When BiSbTl₂ [P4/mmm, no. 123] (-1% [001] uniaxial strain) is calculated with PBEsol, the mean transverse normal strain is 0.322 %.

We ran PBEsol on Cd₄SSeTe₂ [P3m1, no. 156] (-1% [0001] uniaxial strain) and found that its mean transverse normal strain is 0.323 %.

We ran PBE+D3(BJ) on Hg₂IP [R3m, no. 160] (-1.2% [11-20] uniaxial strain) and found that its mean transverse normal strain is 0.448 %.

We ran PBEsol on AlCo₂Ti [P4/mmm, no. 123] (-1.5% [001] uniaxial strain) and found that its mean transverse normal strain is 0.513 %.

We ran PBE on Ba2MnSnO6 [P-3m1] (+1% uniaxial strain along [0001]) and found that its mean transverse normal strain is -0.095 %.

When AlGaIn₆N₈ [P3m1, no. 156] (-4.5% [0001] uniaxial strain) is calculated with PBEsol, the mean transverse normal strain is 1.313 %.

When CdSeTeZn [R3m, no. 160] (+1% [1-100] uniaxial strain) is calculated with PBEsol, the mean transverse normal strain is -0.314 %.

We ran PBEsol on O₃PTl [P-42₁c, no. 114] (-0.5% [001] uniaxial strain) and found that its mean transverse normal strain is 0.167 %.

We ran PBE+D3(BJ) on MoSe₈Ta₂W [P3m1, no. 156] (-0.75% [11-20] uniaxial strain) and found that its mean transverse normal strain is 0.136 %.

When NiSeTe [P3m1, no. 156] (+1% [0001] uniaxial strain) is calculated with PBEsol, the mean transverse normal strain is -0.197 %.

When Ta3Nb3Ru2C4 [P-3m1] (+1% uniaxial strain along [1-100]) is calculated with PBE, the mean transverse normal strain is -0.254 %.

When HfMgO₆SnZn [R3, no. 146] (+1.2% [0001] uniaxial strain) is calculated with r²SCAN, the mean transverse normal strain is -0.304 %.

We ran PBE on ordered Hf₀.₆Zr₀.₄N [R-3m, no. 166] (+1.5% [010] uniaxial strain) and found that its mean transverse normal strain is -0.400 %.

We ran PBEsol on ordered Cd₀.₅Zn₀.₅S [P3m1, no. 156] (-1.2% [1-100] uniaxial strain) and found that its mean transverse normal strain is 0.391 %.

When Hf4SnGeSi2O16 [P-4m2] (-0.8% uniaxial strain along [001]) is calculated with PBEsol, the mean transverse normal strain is 0.254 %.

We ran PBE+D3(BJ) on Se₅TaTe₃W₃ [Pm, no. 6] (+1.5% [100] uniaxial strain) (remark: doubtful: the cell may not be fully relaxed) and found that its mean transverse normal strain is -0.319 %.

We ran PBEsol on C₆Si₅Sn [P3m1, no. 156] (-1% [1-100] uniaxial strain) and found that its mean transverse normal strain is 0.166 %.

We ran PBE on Y5Si3C [P63/mcm] (+1.2% uniaxial strain along [1-100]) and found that its mean transverse normal strain is -0.326 %.

When InGaCuO4 [R3m] (+1% uniaxial strain along [0001]) is calculated with PBEsol, the mean transverse normal strain is -0.388 %.

When PbHfO3 [P4mm] (-1.6% uniaxial strain along [001]) is calculated with PBEsol, the mean transverse normal strain is 0.449 %.

When ordered In₁.₅Al₀.₅O₃ [R3, no. 146] (-1.6% [0001] uniaxial strain) is calculated with PBE, the mean transverse normal strain is 0.367 %.

When AlAsGaSb [R3m, no. 160] (+2% [0001] uniaxial strain) is calculated with PBEsol, the mean transverse normal strain is -0.385 %.

We ran PBEsol on Cd₃Ga₂O₆ [R3m, no. 160] (-3% [11-20] uniaxial strain) and found that its mean transverse normal strain is 1.381 %.

When ordered In₀.₇₅Ga₀.₂₅Se [P3m1, no. 156] (-1.2% [1-100] uniaxial strain) is calculated with PBE+D3(BJ), the mean transverse normal strain is 0.297 %.